Simulation summary

Mg2MnF6 [P-31m] by r2SCAN+U => formation enthalpy -3.53 eV/atom
TiNi8Ga3 [Immm] by DFT (r2SCAN) => formation enthalpy -0.37 eV/atom
TiBi [P4/nmm] by r2SCAN+D4 => formation enthalpy -0.22 eV/atom
In10CdCo5 [No. 6] by DFT (r2SCAN) => formation enthalpy 0.09 eV/atom
LiGeTe2 [No. 2] by DFT (r2SCAN) => formation enthalpy -0.50 eV/atom
Zn4Sb3Te [No. 121] by r2SCAN+rVV10 => formation enthalpy -0.02 eV/atom
Tm3S4 [No. 65] by r2SCAN+rVV10 => formation enthalpy -2.40 eV/atom
ZrNbC2 [R-3m] by DFT (r2SCAN) => formation enthalpy -0.84 eV/atom